Calculated properties

| Crystal | Symmetry | Case | Functional | Remark | Result | observed |
|---|---|---|---|---|---|---|
| wurtzite magnesium telluride | - | W replacing Mg (WMg), 1/36 substitution | r2SCAN+D3(BJ)-ATM | - | net μ$_{spin}$ per cell 4 μB; max. atomic spin moment m$_{s}$ 2.719 μB | - |
| SrWGaO$_{5}$ | C2/c | - | DFT-PBEsol | - | ΔE$_{f}$ -2.3 eV per atom | - |
| CaYPt$_{4}$Sn$_{2}$ | P$\bar{6}$m2 | - | DFT-PBEsol | - | bulk modulus K 120 GPa | - |
| CaMg$_{8}$Y$_{3}$ | P3m1 | La replacing Y (LaY) (next to 3 Ca, 12 Mg and 1 Y), 1/9 substitution | BLYP | doubtful: it includes the strain energy of another functional's geometry | ΔE$_{sub}$ -0.1 eV | - |
| Y$_{3}$ScIn$_{4}$(110) slab | P4/mmm | 10.3 Å thick layer | HSE12s | - | work function Φ 3.6 eV | - |
| CrFe$_{3}$Ir$_{4}$(100) slab | I4/mmm | 3.7 Å thick layer | DFT (LDA) | doubtful | work function Φ 5.0 eV | - |
| Ti$_{5}$Co$_{4}$Al | P4/mmm | - | DFT-PBEsol | - | atomic volume 13 Å³/atom | - |
| Zr$_{5}$RuCo$_{4}$(110) slab | P4/mmm | 9.0 Å thick layer | HSEsol | doubtful: it includes the strain energy of another functional's geometry | γ$_{surf}$ 2.3 J m-2 | - |
| HfSiO4 | I41/amd | Ge substituting for O, 1 in 24 | DFT-r2SCAN | - | a 6.627 Å; c-axis length 6.118 Å; average distance from the impurity site to its closest neighbour 2.092 Å; relative change in volume per atom 4.666 % | - |
| V$_{2}$Co$_{2}$Au | P4/mbm | - | DFT-PBEsol | - | atomic volume 12 Å³/atom | - |
| Sr$_{2}$Au$_{7}$Zn | P$\bar{4}$m2 | neutral Au-site vacancy (VAu) (site 4 of 5), supercell of 30 atoms | DFT-HSE06 | - | density of states N(E) averaged over approximately E$_{F}$ ± 0.4 eV 0.333 states/eV per atom | - |
| Sc$_{4}$O$_{5}$ | I4/m | neutral H interstitial (H$_\text{i}$), supercell of 36 atoms, under scandium-rich conditions | SOGGA11 | doubtful: it includes the strain energy of another functional's geometry | E$_{f}$ 1.4 eV | - |
| magnesium orthogermanate (Mg$_{2}$GeO$_{4}$) | Fd$\bar{3}$m | Pd replacing Ge (PdGe), 1/8 substitution | DFT-HSE06 | - | calculated largest energy gap near the Fermi level 2.155 eV; calculated electronic gap between occupied and empty levels 1.289 eV; net μ$_{spin}$ per cell 2 μB; max. atomic spin moment m$_{s}$ 1.023 μB | Mg2GeO4 (spinel, Fd-3m): optical gap 5.1 eV (film, spectroscopic ellipsometry) |
| ordered Hf$_{0.25}$Ti$_{0.75}$O$_{2}$ | Immm | neutral O-site vacancy (VO) (site 2 of 3), supercell of 36 atoms | DFT-r2SCAN | - | net μ$_{spin}$ per cell 2 μB; max. atomic spin moment m$_{s}$ 0.234 μB | - |
| Rb4Hg2O | C2/m | - | DFT-r2SCAN | - | atomic volume 39 Å³/atom | - |
| BaSrNiPtPb$_{6}$ | Amm2 | - | DFT (LDA) | - | calculated band-gap energy 0.0 eV | - |